Calculated properties

| Compound | Symmetry | System | Theory | Remark | Result |
|---|---|---|---|---|---|
| amorphous SiBCN network in which 8% of the atoms are hydrogen (simulation cell Si₂₈B₂₄N₅₄C₈H₁₀) | - | reaction B-N + CH3OH → B-OCH3 + H-N of one molecule with one B-N bond, at one 1.47 Å bond picked for a low product, with the attacked B bonded to 3 N, and the leaving N to 3 B at angles of 96° and 118° to the bond | PBE0-D3(BJ) on r²SCAN+rVV10 geometries | the glass is a bond-switching model; this glass's gap and easiest reactions may be those of defects | calculated band gap E_g at Γ of the pristine host (no molecule present) 4.09 eV |
| ordered Hf₀.₅Zr₀.₅O₂ | Pc | tungsten at the hafnium position complexed with lanthanum at the zirconium position, polar orthorhombic phase, Hf and Zr in alternate (001) planes, charge -2, spin 3/2, about C1 symmetry, nucleus: W with 6 O at 2.05 to 2.21 Å, part of the defect and with the most spin | DD-PBE0 on HSE06 geometries | transition-metal guests' couplings missed their lab check; the orbital term is left out, and may be large; the isotropic part lacks core polarization | axial part b of the tungsten-183 hyperfine interaction (A∥ = a_iso + 2b) -3.05 MHz |
| bare Ta(110) | - | N atom (in NH; bonded to H, and to 4 Ta of the surface) of the adsorbed product of the step NH2* → NH* + H* (earlier: NH2 is adsorbed alone), coverage 0.81 per nm² | PBEsol ΔSCF on r²SCAN+rVV10 geometries | the product may have lower forms | N 1s binding energy (referenced to the Fermi level, calibrated to one measured line) 397.53 eV |
| A-type La₂O₃ | - | nitrogen at the oxygen position complexed with hafnium at the lanthanum position, in its lowest form at each charge | r2SCAN | not checked against measurements | V_rel (q = +3, E_F = VBM) 3.8 Å3; relaxation volume ΔV_rel of the +3 charge state, Fermi energy at the conduction band edge 4.7 Å3 |
| the aqueous oxidation of the Si-Si bond of SiH2(SiH3)-SiH3 (a cluster model of silicon) by HO2⁻ | - | 1 further explicit water, etchant at 1 mol/L, multistep oxidation | ωB97M-V/SMD//B3LYP-D4 | this method missed its lab check; with so few waters the separated reactants lie too high, so the etchant seems too reactive | reactant complex (RC) electronic energy relative to infinitely separated reactants -26.9 kJ mol⁻¹; TS1 electronic energy relative to the free reactants (Si-O bond forms) -26.9 kJ mol⁻¹; electronic energy of the intermediate relative to separated reactants, bond intact -47.3 kJ mol⁻¹; electronic energy of the second transition state relative to the separated reactants (Si-O forms, Si-Si breaks and O-O breaks) -10.3 kJ/mol; product complex (PC) electronic energy relative to infinitely separated reactants -552.5 kJ mol⁻¹ |
| solid W(C11H19N2)2(NtBu)O (C11H19N2 has SMILES CC(C)(C)c1cc(C(C)(C)C)[n-]n1) | - | molecular crystal, space group P-1, 2 formula units per primitive cell, hypothetical packing copied from the Mo analogue | r²SCAN+rVV10//rev-vdW-DF2 | the same calculation in rev-vdW-DF2 missed its lab check on differences between like compounds | static sublimation energy without vibrational contributions 165.5 kJ mol⁻¹; enthalpy of sublimation at 298 K, estimated as the static sublimation energy minus 2RT 160.5 kJ mol⁻¹ |
| amorphous In-Zn oxide (In:Zn = 5:1) | - | O atom (bonded to 4 In; 2.91 Å from the defect) at an O vacancy (charge +2; the missing O was bonded to 3 In; nearest metals In at 2.3 Å, In at 2.5 Å, In at 2.8 Å, In at 3.2 Å and In at 3.2 Å) | r2SCAN | such values missed their lab check; a learned potential made the glass | ¹⁷O quadrupole coupling constant (C_Q) 2.81 MHz; quadrupole asymmetry parameter η 0.73 |
| C54 TiSi2(001) / 7 atomic planes of N-terminated rock-salt TaN(111) / C54 TiSi2(001) junction | - | listed from the bottom up, matched at 3:7:3 surface cells, strained by up to 0.4%, each crystal's close-packed rows turned from the last one's by 18° then 18°, with a the shortest axis and c the longest | r²SCAN + Landauer transport | this method missed its lab check on sharp joins of pure metals; an idealized interface; a layer is distorted or partly rebuilt | area-normalized resistance 6.88 fΩ m²; average electron reflection coefficient 78.8 %; conductance per area from the Landauer formula 0.1145 ×10¹⁵ S/m² |
| protonolysis reaction W(OH)₃Cl₂(g) + H₂O(g) → W(OH)₄Cl(g) + HCl(g) | - | - | CCSD(T)//ωB97X-D3(BJ) | the same calculation in ωB97M-V missed its lab check on transition metals' reaction enthalpies; strong spin-orbit coupling is left out | enthalpy change from reactants to products at 298 K 11.3 kJ mol⁻¹ |
| short-circuited RuO₂(100)/Pca2_1-Hf₀.₅Zr₀.₅O₂(001)/RuO₂(100) heterostructure with each electrode terminated by its O plane | - | 8 cation planes thick, ordered alloy, rutile RuO2 strained to fit the film, abrupt single-domain model, polarization counted from cubic fluorite, with 1/2 N added for each outermost cation at its top interface, at the top electrode | LDA on r²SCAN+rVV10 geometries | the same calculation in r2SCAN+rVV10 missed its lab check; sensitive to spin; includes any change in the interface's bonding | switching-induced shift of the electron injection barrier (P away from minus toward the electrode) 0.03 eV |
| initially bare Al(100), after adsorbing 0.8 Br per nm² | - | 1.27 nm² cell | rev-vdW-DF2//r²SCAN+rVV10 | r2SCAN+rVV10 missed its lab check on level shifts | electronic work function 4.50 eV; Φ(modified) − Φ(unmodified) 0.06 eV |
| wurtzite AlN with 8.33% Ga and 8.33% La on the cation sublattice | - | stress-free, one quasi-random Al40Ga4La4N48 cell, lowest unconstrained path found for polarization reversal in 48 formula units | LDA | not checked against measurements | transition-state energy for polarization switching, relative to the initial polar state 69.5 meV per formula unit |
| bare (111)-oriented copper surface | - | C atom (in C2H6Al; bonded to 3 H and Al; one of 2 alike) of the adsorbed product of the step AlHMe2 → AlMe2* + H*, coverage 1.14 per nm² | RPBE ΔSCF on r²SCAN+rVV10 geometries | not checked against measurements; the product may have lower forms | core-level C 1s binding-energy shift (relative to C bonded to 3 H and Al in gaseous AlHMe2, after adding the adsorbate-free surface's work function) -1.93 eV |
| reaction Ir(EtCp)(cod)* → Ir(cyclo[CCH2CH2CHCHCH2CH2CH])(EtCp)* + H* on Ir(111) precovered with 3.7 CO per nm² | - | 1.61 nm² cell, cod: 1,5-cyclooctadiene | rev-vdW-DF2 | this method missed its lab check on clean surfaces' barriers; it binds differently on the clean surface | ΔE_a,app (covered − clean), with gas-phase reference states -0.05 eV |
| the reaction SiH2Cl2* → SiH2Cl* + Cl* on Ni/Si-terminated NiSi(111) precovered with 1.9 Me-amd per nm² | - | 1.54 nm² cell, Me-amd: N,N'-dimethylacetamidinate | optB88-vdW//rev-vdW-DF2 | the same calculation in rev-vdW-DF2 missed its lab check on clean surfaces' barriers; the search may have missed a lower arrangement of the layer; getting through the layer probably has a higher barrier; an earlier saddle may be higher; the clean surface's cell may differ in width; the clean surface's value is doubtful; it binds differently on the clean surface; the top lies below the separated reactants or products | ΔE_a,app (covered − clean), with gas-phase reference states -0.66 eV |
| Al2 Cu1 | I4/mcm | pair of substitutional ruthenium (replacing copper) and interstitial oxygen atoms, θ phase structure, 96-site supercell, 3.19 Å apart, sharing 2 host neighbours, O beside 4 Al | PBEsol on rescaled r²SCAN geometries | not checked against measurements; may not be converged with the k-mesh | binding energy (positive for attraction) 0.005 eV |